compound; space group; method; result
yttrium magnesium manganese oxide (Y₄MgMn₃O₁₂); P-1; r2SCAN+U shifted to the HSE06 gap; "n (λ = 589 nm, E at 28° to b) 2.48; index of refraction at 589 nm along a principal axis tilted 32° from a 2.68; refractive index at 589 nm at 18° to the c axis 2.92"
K-Sr-Zn-Bi compound K₂SrZnBi₂; Pmc2₁; r2SCAN+rVV10; "interband imaginary permittivity ε″ at 0.5 eV 2.8; interband imaginary permittivity ε″ at 0.75 eV 3.0; interband imaginary permittivity ε″ at 1 eV 3.3; interband imaginary permittivity ε″ at 1.25 eV 3.7; interband imaginary permittivity ε″ at 1.5 eV 4.4; interband imaginary permittivity ε″ at 2 eV 13"